Computed values

## C6H18Si2Po (C2/c)
HSE06+D3 results
average Po-site bond length (2 nearest neighbors): 2.609 Å